SCC-DFTB+LJ (tight binding) predicts that triclinic C20H14N4 (space group P-1) (external pressure of 6 GPa) (remark: doubtful) has a me* of 7.82 m_e.